{"compound": "MgScGaO4", "space_group": "Imma", "system": "neutral Ga vacancy, 28-atom cell, from the pure elements", "method": "rSCAN", "remark": "doubtful: it includes the strain energy of another functional's geometry", "E_f [eV]": 9.32}
{"compound": "trigonal Mg3CdZn2Se6", "space_group": "#156", "system": "neutral magnesium monovacancy (V_Mg) (site 2 of 3), 36-atom cell, from the pure elements", "method": "SevenNet-l3i5+D3(BJ) (machine-learned potential)", "E_f [eV]": 4.31}
{"compound": "hexagonal AuCuSn2", "space_group": "#187", "system": "neutral antisite copper on the gold sublattice (Cu_Au), 32-atom cell, from the pure elements", "method": "MACE-MPA-0 (machine-learned potential)", "E_f [eV]": 0.44}
{"compound": "MgAu2Al", "space_group": "P63/mmc", "system": "neutral Al vacancy, 32-atom cell, from the pure elements", "method": "PET-OMAD-S (machine-learned potential)", "E_f [eV]": 1.49}
{"compound": "Cd3ZnS4", "space_group": "P1", "system": "neutral Cd-on-Zn antisite, 32-atom cell, from the pure elements", "method": "MACE-MPA-0 (machine-learned potential)", "E_f [eV]": 0.25}
{"compound": "MgGeN2", "space_group": "R3m", "system": "neutral N vacancy (next to 3 Ge and 1 Mg), 28-atom cell, from the pure elements", "method": "DFT-PBE", "remark": "doubtful: it includes the strain energy of another functional's geometry", "E_f [eV]": 2.40}
{"compound": "Ta3NbTi2C6", "space_group": "Pm", "system": "neutral Ta vacancy (site 1 of 3), 24-atom cell, from the pure elements", "method": "vdW-DF-cx", "remark": "doubtful: it includes the strain energy of another functional's geometry", "E_f [eV]": 6.05}
{"compound": "SnO (tin monoxide)", "system": "neutral tin monovacancy (V_Sn) in a sheet, 36-atom cell, O-rich", "method": "DFT-r2SCAN", "remark": "doubtful: it includes the strain energy of another functional's geometry", "E_f [eV]": 0.53}
{"compound": "monoclinic CdZn4S4Se", "space_group": "#8", "system": "neutral zinc monovacancy (V_Zn) (site 1 of 4), 30-atom cell, from the pure elements", "method": "DFT-PBE", "E_f [eV]": 3.34}
{"compound": "rhombohedral Li2Mg4PtNi", "space_group": "#166", "system": "neutral lithium monovacancy (V_Li), 32-atom cell, from the pure elements", "method": "MACE-MPA-0 (machine-learned potential)", "E_f [eV]": 0.50}
{"compound": "hexagonal Ti2OSSe", "space_group": "#187", "system": "neutral titanium monovacancy (V_Ti) (3-fold site), 30-atom cell, from the pure elements", "method": "vdW-DF-C09", "remark": "doubtful: it includes the strain energy of another functional's geometry", "E_f [eV]": 2.73}
{"compound": "tetragonal InGa5Al2N8", "space_group": "#119", "system": "neutral gallium monovacancy (V_Ga) (site 1 of 2), 32-atom cell, from the pure elements", "method": "DFT-PBEsol", "E_f [eV]": 7.47}